Calculated properties

Crystal & Space group & Functional & Remark & Directionally averaged hole effective mass (harmonic mean) [m_e] \\
\hline
Cu2Ba2O3 & No. 12 & SG4 & doubtful & 3.691 \\